At the DD-RSH-CAM level, In incorporated on the Si sublattice (In_Si) in sinoite (Si2ON2) (remark: a lower state may be missing; the host's gap may be too wide; this method missed its lab check) shows a (-/3-) charge transition level below the CBM of 1.29 eV.